compound; functional; remark; electron barrier [eV]; hole barrier [eV]
Pnma TiSi(001) on F-43m ZnS(110); r2SCAN+rVV10 with HSE06 band edges; this method failed a lab check: a barrier's change between two metals on one substrate; 1.33; 2.08